{"compound": "single gas-phase pair of neutral Be and Ne atoms", "system": "lowest state found, referenced to the free atoms", "method": "scalar-relativistic PBE0", "remark": "not checked against measurements", "pair potential V(r) at r = 2 Å [eV]": 0.580, "pair potential V(r) at r = 2.2 Å [eV]": 0.364, "pair potential V(r) at r = 2.4 Å [eV]": 0.218, "pair potential V(r) at r = 2.6 Å [eV]": 0.123, "pair potential V(r) at r = 2.8 Å [eV]": 0.065, "pair potential V(r) at r = 3 Å [eV]": 0.032}